Formula; Space group; Theory; Remark; Result
strontium hexaluminate; P6₃mc, no. 186; r2SCAN meta-GGA; -; "linear pressure coefficient of Eg 34.3 meV/GPa; calculated band-gap deformation potential dE_g/d ln V -6.90 eV; calculated dE_g^dir/d ln V -6.90 eV; incompressibility K 201 GPa"
barium diamide; I4₁/amd, no. 141; r2SCAN meta-GGA; -; "linear pressure coefficient of Eg 58.6 meV/GPa; calculated band-gap deformation potential dE_g/d ln V -1.10 eV; incompressibility K 18.8 GPa"
Ba₂MnSe₃; Cmcm, no. 63; r2SCAN+rVV10; -; "linear pressure coefficient of Eg -65.2 meV/GPa; calculated band-gap deformation potential dE_g/d ln V 1.76 eV; calculated dE_g^dir/d ln V 1.71 eV; fractional change in magnetic moment per fractional change in volume 0.05; incompressibility K 26.9 GPa"
marsturite (NaCaMn₃Si₅O₁₄(OH)); -; r2SCAN+U; -; "linear pressure coefficient of Eg -1.6 meV/GPa; calculated band-gap deformation potential dE_g/d ln V 0.17 eV; calculated dE_g^dir/d ln V 0.15 eV; fractional change in magnetic moment per fractional change in volume 0.05; incompressibility K 104 GPa"
K₂CoF₆; Fm-3m, no. 225; r2SCAN+U; -; "linear pressure coefficient of Eg -26.6 meV/GPa; calculated band-gap deformation potential dE_g/d ln V 0.66 eV; calculated dE_g^dir/d ln V 0.51 eV; fractional change in magnetic moment per fractional change in volume 0.09; incompressibility K 24.8 GPa"
C5H6N2; P212121; r2SCAN+rVV10; -; "linear pressure coefficient of Eg -97.0 meV/GPa; calculated band-gap deformation potential dE_g/d ln V 1.22 eV; calculated dE_g^dir/d ln V 1.20 eV; incompressibility K 12.6 GPa"
AgMoF₆; P-1, no. 2; r2SCAN+U; -; "linear pressure coefficient of Eg -92.7 meV/GPa; calculated band-gap deformation potential dE_g/d ln V 1.26 eV; calculated dE_g^dir/d ln V 1.06 eV; fractional change in magnetic moment per fractional change in volume -0.06; incompressibility K 13.6 GPa"
MgTi4O8; F-43m; r2SCAN+U; -; "linear pressure coefficient of Eg -27.1 meV/GPa; calculated band-gap deformation potential dE_g/d ln V 3.42 eV; calculated dE_g^dir/d ln V 2.12 eV; fractional change in magnetic moment per fractional change in volume 0.48; incompressibility K 126 GPa"
AgVP₂S₆; P2/c, no. 13; r2SCAN+rVV10; -; "linear pressure coefficient of Eg -72.2 meV/GPa; calculated band-gap deformation potential dE_g/d ln V 1.86 eV; calculated dE_g^dir/d ln V 1.53 eV; fractional change in magnetic moment per fractional change in volume 0.31; incompressibility K 25.7 GPa"
SrY₂PdO₅; P4/mbm, no. 127; r2SCAN meta-GGA; -; "linear pressure coefficient of Eg 19.0 meV/GPa; calculated band-gap deformation potential dE_g/d ln V -2.72 eV; calculated dE_g^dir/d ln V -3.04 eV; incompressibility K 144 GPa"
C₈H₈HoNO₉; P-1, no. 2; r2SCAN+rVV10; 4f levels left out; "linear pressure coefficient of Eg -45.1 meV/GPa; calculated band-gap deformation potential dE_g/d ln V 1.43 eV; calculated dE_g^dir/d ln V 1.38 eV; incompressibility K 31.7 GPa"
molybdenum(V) oxide; Pmmn, no. 59; r2SCAN+U+rVV10; -; "linear pressure coefficient of Eg -34.0 meV/GPa; calculated band-gap deformation potential dE_g/d ln V 3.94 eV; calculated dE_g^dir/d ln V 3.36 eV; fractional change in magnetic moment per fractional change in volume 0.47; incompressibility K 116 GPa"
half-Heusler DyPtSb; -; r2SCAN meta-GGA; 4f levels left out; "linear pressure coefficient of Eg 72.9 meV/GPa; calculated band-gap deformation potential dE_g/d ln V -8.05 eV; calculated dE_g^dir/d ln V -8.05 eV; incompressibility K 110 GPa"
TmCuS₂; Pnma, no. 62; r2SCAN meta-GGA; 4f levels left out; "linear pressure coefficient of Eg -18.2 meV/GPa; calculated band-gap deformation potential dE_g/d ln V 1.47 eV; calculated dE_g^dir/d ln V 0.71 eV; incompressibility K 81.1 GPa"
scheelite-type NH₄TcO₄; -; r2SCAN+rVV10; -; "linear pressure coefficient of Eg -33.7 meV/GPa; calculated band-gap deformation potential dE_g/d ln V 0.90 eV; calculated dE_g^dir/d ln V 0.90 eV; incompressibility K 26.7 GPa"
hafnium molybdate; P-3m1, no. 164; r2SCAN+rVV10; -; "linear pressure coefficient of Eg -3.9 meV/GPa; calculated band-gap deformation potential dE_g/d ln V 0.03 eV; calculated dE_g^dir/d ln V 0.25 eV; incompressibility K 8.6 GPa"